Calculated properties

Calculations on monoclinic Tl2HfTe3 [P21/m, #11] with r²SCAN+rVV10 yield a net moment of 0.00 μB/atom.
Calculations on the (10-10) surface of MnRu3 [P63/mmc] with r2SCAN yield a surface energy of 2.69 J/m2.
Calculations on orthorhombic AlI3Cl4 [Pmn21, #31] with r²SCAN+rVV10 yield a net moment of 0.00 μB/atom.
Calculations on orthorhombic Gd4Mo4O11 [Pbam, #55] with r²SCAN+U yield a shear modulus of 59 GPa and a Young's modulus of 153 GPa.
With r2SCAN, we obtain for orthorhombic TmFeH4 [Cmcm, #63] (remark: 4f levels left out) a computed band gap of 0.00 eV.
Calculations on pyrite-type RhTe2 with r²SCAN+rVV10 yield a shear modulus of 58 GPa and a Young's modulus of 147 GPa.
With r2SCAN, we obtain for hexagonal Zr2CSb [P63/mmc, #194] a net moment of 0.00 μB/atom.
With r2SCAN, we obtain for the (410) surface of orthorhombic Pt2Ge3 [Pnma, #62] a surface energy of 1.08 J/m2.
Calculations on As2TeSe2 [C2/m] with r²SCAN+rVV10 yield a lattice thermal conductivity in its best direction at 300 K by the Boltzmann equation in r2SCAN of 2.73 W/(m K).
With r2SCAN, we obtain for rhombohedral LaYMg6 [R-3m, #166] a spin polarisation of the current, negative for the minority spin of 0.00 %, a lowest plasma frequency of any direction of 3.86 eV, a highest plasma frequency of any direction of 4.05 eV, a resistivity times mean free path of 18.8 10⁻¹⁶ Ω m², a resistivity times mean free path, along the best axis of 17.6 10⁻¹⁶ Ω m² and a resistivity times mean free path, along the worst axis of 19.4 10⁻¹⁶ Ω m².
With r2SCAN, we obtain for hexagonal ZnMoN2 [P63/mmc, #194] a volume of 9.8 Å³/atom.
With r2SCAN, we obtain for tetragonal CaMg8Pd4 [I4/mmm, #139] a bulk modulus of 69 GPa.
With Boltzmann equation in r²SCAN+U, we obtain for monoclinic Sr4Cu2O7 [C2/m, #12] (temperature: 300) a mean lattice thermal conductivity at 300 K by the Boltzmann equation in r2SCAN+U of 3.14 W/(m K), a lattice thermal conductivity in its worst direction at 300 K by the Boltzmann equation in r2SCAN+U of 2.05 W/(m K), a ratio of the best direction's lattice thermal conductivity to the worst's at 300 K by the Boltzmann equation in r2SCAN+U of 1.86, a mean width of the phonons, as a share of their frequency, at 300 K by the Boltzmann equation in r2SCAN+U of 3.08 % and a share of the lattice thermal conductivity that is tunnelling between modes at 300 K by the Boltzmann equation in r2SCAN+U of 9.45 %.
Calculations on the (001) surface of monoclinic Ag2Te2S [C2/m, #12] with r²SCAN+rVV10 yield a work function of 5.07 eV.
With PBEsol, we obtain for Th3P4-type La3Te4 a net moment of 0.00 μB/atom.
Calculations on rhombohedral Eu2AsI [R-3m, #166] (U: 5, valence: 2) with r²SCAN+U, with Eu²⁺ and U = 5 eV yield a band gap with the 4f electrons by r2SCAN+U of 0.86 eV.
Calculations on monoclinic CsO3 [P21/c, #14] with HSE06 yield a computed band gap of 3.29 eV.
Calculations on Tm2CO [C2/c] with r2SCAN yield a density of 10.62 g/cm³ and an energy above competing phases of 14 meV/atom.
With HSE06, we obtain for tetragonal Sr3Al2O6 [I4/mmm, #139] an electronic permittivity of 3.29, a lowest optical vibration at Γ of 99 cm⁻¹ and a highest vibration at Γ, with the longitudinal shift of 776 cm⁻¹.
With r²SCANh, we obtain for InAl3As4 [P-43m] a volume of 24.0 Å³/atom.
Calculations on Ba2InSbTe5 [Pnma] with r²SCAN+rVV10 yield a density of 5.86 g/cm³, an energy above competing phases of -13 meV/atom and a cohesive energy of 3.62 eV/atom. Experimentally, Ba2InSbTe5 (orthorhombic) has a density of 6 g/cm³ (153 K, calculated from X-ray cell).
With r²SCAN, from the optical spectrum, we obtain for HfTa3C2 [P-3m1] a plasma energy of the free electrons of 3.85 eV.
Calculations on orthorhombic Ta4CoC2 [Cmcm, #63] with revTPSS yield a net moment of 0.00 μB/atom.
Calculations on the (110) surface of Th2CI3 [Ibam] with r2SCAN yield a surface energy of 0.10 J/m2.
Calculations on the (010) surface of tetragonal Ti6Sn2O [I4/mmm, #139] with r2SCAN yield a surface energy of 1.58 J/m2.
With r2SCAN, we obtain for AgZn2AlSe4 [I-42m] a density of 5.10 g/cm³, an energy above competing phases of 10 meV/atom and a cohesive energy of 3.22 eV/atom.
Calculations on SnS2 [Fd-3m] with HSE06 with spin-orbit coupling where it matters, at 300 K yield a density-of-states mass of the holes in HSE06 of 6.74 mₑ and a density-of-states mass of the electrons in HSE06 of 0.79 mₑ.
With Boltzmann equation in r²SCAN+rVV10, we obtain for hexagonal CaSO4 [P6222, #180] a share of the lattice thermal conductivity that is tunnelling between modes at 300 K by the Boltzmann equation in r2SCAN of 15.23 %, a ratio of the best direction's lattice thermal conductivity to the worst's at 300 K by the Boltzmann equation in r2SCAN of 1.64, a lattice thermal conductivity in its worst direction at 300 K by the Boltzmann equation in r2SCAN of 2.37 W/(m K), a mean width of the phonons, as a share of their frequency, at 300 K by the Boltzmann equation in r2SCAN of 3.01 % and a mean lattice thermal conductivity in r2SCAN with dispersion forces at 300 K of 2.87 W/(m K). Experiment gives CaSO4 (anhydrite, Cmcm) a thermal conductivity of 5.1 W/(m K).
With HSE06, we obtain for rhombohedral Fe3O2(O2)3 [R-3m, #166] a net moment of 0.55 μB/atom.
Calculations on cubic MgSi2 [P4332, #212] with r²SCAN, with independent particles yield a film's extinction coefficient k at 193 nm of 2.46 and a film's refractive index n at 193 nm of 0.65.
With r2SCAN, we obtain for tetragonal BaTiN2 [P4/nmm, #129] an electronic permittivity by r2SCAN of 7.68.
Calculations on monoclinic Pd6Ag3Te [C2/m, #12] with r2SCAN yield a shear modulus of 33 GPa and a Young's modulus of 93 GPa.